DFT results

Crystal & Symmetry & System & Theory & Remark & Result \\
\hline
Ca2AsI(11-20) slab & R-3m, No. 166 & 8.7 Å film & HISS+SOC & - & electron affinity χ 2.3 eV \\
Pu4BiSb3 & Pm-3m, No. 221 & - & PET-OMat-S (machine-learned potential) & - & B0 49 GPa \\
L12 Pd3Sn & Pm-3m & (311) surface, 3.6 Å film & EV93 & - & electron work function 4.1 eV \\
AgP2F12 & P-1 & - & HSE06+D3(BJ) & doubtful: it includes the strain energy of another functional's geometry & formation energy from the elements -2.3 eV/atom \\
La2CuZnSi2 & P-6m2 & (11-20) surface, 8.3 Å film & PBEsol & - & DOS near EF (about ±0.2 eV) 0.763 states/eV per atom \\
fluorite-type mercury(II) fluoride(110) slab & - & 15.7 Å film & r2SCAN & - & γ_surf 0.5 J m⁻² \\
SnPtSe4 & C2/m, No. 12 & 2D sheet, 3 layers & optB88-vdW & - & electron affinity χ 5.0 eV \\
Rb2TcBr2I4(001) slab & C2/m, No. 12 & 18.9 Å film & LDA & - & DOS near EF (about ±0.2 eV) 1.353 states/eV per atom \\
Ti3NbRu4(110) slab & P4/mmm, No. 123 & 6.5 Å film & PBEsol & - & theoretical energy band gap 0.0 eV \\
BaSr3Zn2 & C2/m & neutral Sr vacancy (site 3 of 3), 36-atom cell & HSE12s & - & DOS near EF (about ±0.4 eV) 1.006 states/eV per atom \\
rhombohedral BiAlO3 & - & antimony replacing bismuth, 1 in 8 & PBEsol+D3 & - & theoretical largest energy gap near the Fermi level 2.684 eV; theoretical ε(lowest unoccupied) − ε(highest occupied) 2.684 eV \\
Ta2W4Mo(010) slab & Cm, No. 8 & 11.2 Å film & PBEsol & - & γ_surf 3.4 J m⁻² \\
MgMoPt6 & P4/mmm, No. 123 & neutral platinum vacancy (next to 4 Mo and 8 Pt), 32-atom cell & PBEsol & - & DOS near EF (about ±0.4 eV) 0.658 states/eV per atom \\
BaNi3P2 & C2/m, No. 12 & - & WC & doubtful: it includes the strain energy of another functional's geometry & formation energy from the elements -0.7 eV/atom \\
B6PAs3Sb2 & P3m1, No. 156 & neutral oxygen interstitial defect, 48-atom cell, from the pure elements & LDA & doubtful: it includes the strain energy of another functional's geometry & formation enthalpy -2.5 eV \\
KTaO3 & Pm-3m & Pd substituting for Ta, 1 in 7 & r2SCAN & - & substitution energy E_sub 11.5 eV \\
EuAg5 & P6/mmm, No. 191 & lanthanum replacing europium, 1 in 6 & PET-OMat-S (machine-learned potential) & - & substitution energy E_sub 0.1 eV \\
Co3CuAl4 & P4/mmm, No. 123 & - & PBEsol & - & atomic volume 12 Å^3/atom \\
SrMgAu2Zn2(11-20) slab & P-3m1, No. 164 & 6.7 Å film & PET-OMAD-S (machine-learned potential) & - & γ_surf 0.9 J m⁻² \\
Ru2BiO6 & P-31m, No. 162 & - & BLYP & doubtful: it includes the strain energy of another functional's geometry & formation energy from the elements -1.1 eV/atom \\
Pt5Pd & P4/mmm, No. 123 & lithium replacing palladium, 1 in 4 & r2SCAN & - & substitution energy E_sub -1.4 eV \\
SrYCuSe3 & P21/m & - & WC & - & theoretical energy band gap 0.6 eV \\
CrPd14Te & P4/mmm, No. 123 & neutral palladium vacancy (site 4 of 5), 32-atom cell, from the pure elements & r2SCAN+rVV10 & - & formation enthalpy 0.7 eV \\
Ca2Rh2Zn & C2/c & - & HSE06 & - & DOS near EF (about ±0.2 eV) 0.364 states/eV per atom \\
Pu2Pt & Pnma & (001) surface, 4.6 Å film & PBEsol+SOC & - & electron work function 2.8 eV \\
FeCo5Pt6 & P4/mmm, No. 123 & manganese replacing cobalt (site 2 of 3), 20% Mn & HSE06 & doubtful: it relaxed to a cell whose proportions differ from the given one's by over 8% & DOS near EF (about ±0.4 eV) 0.312 states/eV per atom; spin polarization around the Fermi energy -38.30 %; net μ_spin per cell 18.85 Bohr magnetons; highest spin moment of any atom 4.342 Bohr magnetons \\
TiRh4Al5 & P4/mmm, No. 123 & - & PBEsol & - & atomic volume 14 Å^3/atom \\
Na3GaI4 & I4/mmm, No. 139 & neutral sodium vacancy (site 1 of 2), 32-atom cell, from the pure elements & r2SCAN & - & formation enthalpy 2.8 eV \\
Ru2CuAl3 & P4/nmm & (100) surface, 10.6 Å film & HSE12s & doubtful: it includes the strain energy of another functional's geometry & γ_surf 2.0 J m⁻² \\
Ge3Bi2S6 & Cm, No. 8 & arsenic replacing sulfur (site 3 of 6), 1 in 18 & r2SCAN+rVV10 & - & cell length a 6.645 angstrom; b lattice parameter 3.837 angstrom; c 19.97 angstrom; avg. dopant–NN distance (3 neighbors) 2.781 angstrom; relative variation of the volume per atom 0.108 % \\
ordered CoIn0.2Al0.8(110) slab & P4/mmm, No. 123 & 8.0 Å film & LDA & - & electron work function 4.9 eV \\
W2S3Te & C2/m & - & PET-MAD-S 1.6+D3(BJ) (machine-learned potential) & - & Hill-averaged shear modulus GH 31.68 GPa; E_VRH 78.58 GPa; Poisson's ratio (Voigt–Reuss–Hill average) 0.240 \\